DFT results

Q: What does r²SCAN with spin–orbit coupling give for monoclinic InRhBr6 (space group C2, #5)?
A: The valence-band spin-splitting energy is 7 meV, the conduction-electron spin splitting is 4 meV and the conduction band spin splitting parameter α_c is 0.05 eV Å.

Q: What does DFT (r2SCAN) give for hexagonal La2Pd7In12 (space group P-6, #174)?
A: The free-carrier plasma frequency is 3.30 eV, the v_F,rms is 5.53 ×10⁵ m/s, the ρ·λ is 26.9 ×10⁻¹⁶ Ω m², the minimum unscreened plasma frequency is 2.18 eV, the max. plasma freq. is 4.82 eV and the product of bulk resistivity and mean free path (ρ_0λ) along the optimal axis is 13.4 ×10⁻¹⁶ Ω m².

Task: estimate the DFT (r2SCAN) result for trigonal Ba2NiSn6 (space group P-3m1, #164).
Answer: spectral reflectance R(λ) at 450 nm 54 %, spectral reflectance R(λ) at 550 nm 52 %, spectral reflectance R(λ) at 633 nm 54 % and spectral reflectance R(λ) at 650 nm 54 %

Q: What does DFT (r2SCAN) give for tetragonal Nb2PdAl (space group P4/mmm, #123)?
A: The real dielectric function ε_1(633 nm) is -7.4 and the absorptive part ε_2 of the complex permittivity for 633 nm light is 19.

Task: estimate the r²SCAN+rVV10 result for Cs2Rb3Br5 (space group C2/m).
Answer: average electron effective mass 0.42 m0

Task: estimate the DFT (r2SCAN) result for Sc4Mg3Pt (space group P4/mmm).
Answer: electron occupation of the 3d subshell per scandium atom 2.0, band center ε_3d − E_F of occupied Sc states -1.31 eV, electron occupation of the 5d subshell per platinum atom 9.0 and band center ε_5d − E_F of occupied Pt states -3.74 eV

Q: What does r²SCAN+U give for monoclinic Pb3Cu3(PO4)4 (space group C2/c, #15)?
A: The mean Bader basin volume V_Bader of Pb is 22.7 Å³, the mean Bader basin volume V_Bader of Cu is 9.9 Å³, the mean Bader basin volume V_Bader of P is 2.8 Å³ and the mean Bader basin volume V_Bader of O is 14.8 Å³.

Q: What does r²SCAN+U shifted to the HSE06 gap give for monoclinic CrTiF6 (space group C2/m, #12)?
A: The long-wavelength refractive index is 1.61, the clamped-ion dielectric permittivity ε(∞) is 2.58, the RI at 589 nm is 1.68, the long-wavelength birefringence is 0.066, the double refraction for 589 nm light is 0.113 and the direct absorption edge (α = 1 μm⁻¹) is 2.68 eV.

Task: estimate the DFT (r2SCAN) result for CaLa2HfO6 (space group R3).
Answer: ab-plane effective electron mass 7.8 m0 and effective mass of electrons along the crystallographic c axis 4.9 m0

Q: What does DFT (r2SCAN) give for hexagonal Zr6GaSb2 (space group P-62m, #189)?
A: The DOS at the Fermi level (SOC included) is 0.30 per eV per atom.

Task: estimate the DFT (r2SCAN) result for monoclinic GaIrO4 (space group P21/c, #14).
Answer: D(E_F) 0.085 per eV per atom

Task: estimate the DFT (r2SCAN) result for orthorhombic Tb2Ni3B6 (space group Cmmm, #65).
Answer: shear modulus μ 147 GPa, Young's modulus 353 GPa, transverse contraction ratio 0.20, calculated density 8.01 g/cm³, bulk modulus 197 GPa and Ranganathan–Ostoja-Starzewski anisotropy index 0.07

Q: What does DFT (r2SCAN) give for tetragonal VCo2Al3 (space group P4/mmm, #123)?
A: The ε_2^inter(0.5 eV) is 21, the ε_2^inter(0.75 eV) is 21, the ε_2^inter(1 eV) is 35, the ε_2^inter(1.25 eV) is 39, the ε_2^inter(1.5 eV) is 33 and the ε_2^inter(2 eV) is 26.

Q: What does DFT (r2SCAN) give for CuZn2WO6 (space group P1)?
A: The elastic modulus c44 is 53.6 GPa, the elastic modulus c55 is 71.5 GPa, the elastic modulus c66 is 64.5 GPa, the elastic modulus c14 is 8.0 GPa, the elastic modulus c15 is 48.0 GPa and the elastic modulus c16 is -6.9 GPa.

Q: What does r²SCAN shifted to the HSE06 gap give for rhombohedral Li4Tm3YSe8 (space group R-3m, #166) (remark: 4f levels left out)?
A: The calculated onset–gap separation (E_onset − E_gap) is 1.17 eV, the direct absorption edge (α = 10 μm⁻¹) is 3.67 eV, the α_direct at λ = 589 nm is 0.00 per μm and the photovoltaic efficiency limit of a 0.5 μm film from direct optical transitions is 0.8 %.

Q: What does r²SCAN+rVV10 give for rhombohedral CuSn2TeS3 (space group R-3m, #166)?
A: The V_zz at the S nucleus is -4.87 ×10²¹ V/m², the sulfur electric field gradient (EFG) asymmetry parameter is 0.38, the magnitude of e²qQ/h at the S site is 8.17 MHz and the highest NQR transition frequency for S is 4.18 MHz.